LiHF2 (R-3m): calculated and measured properties

Lattice constant c: calculated: r2SCAN 13.11 Å; PBEsol 13.15 Å; HSE06 13.12 Å; PBE 13.26 Å | lab: 13.186 Å (CsCl2I type)
Density: calculated: PBE 2.15 g/cm³; PBEsol 2.269 g/cm³; r2SCAN 2.3 g/cm³; rev-vdW-DF2 2.22 g/cm³; vdW-DF-cx 2.19 g/cm³; r2SCAN+rVV10 2.34 g/cm³; HSE06 2.24 g/cm³ | lab: 2.22 g/cm³
Formation energy: calculated: SevenNet-l3i5 (machine-learned potential) -2.337 eV/atom; PBE -2.328 eV/atom; LDA -2.539 eV/atom; PBEsol+D3(BJ) -2.375 eV/atom; HSE06 -2.418 eV/atom; r2SCAN -2.459 eV/atom; N12 -2.365 eV/atom; PBEsol -2.379 eV/atom; revPBE+D3(BJ) -2.292 eV/atom; r2SCAN+rVV10 -2.505 eV/atom; rev-vdW-DF2 -2.39 eV/atom; RPA@r2SCAN -2.396 eV/atom; vdW-DF2 -2.525 eV/atom; revTPSS -2.22 eV/atom | lab: -225.22 kcal/mol, or -2.4416 eV/atom (formation enthalpy, 298 K)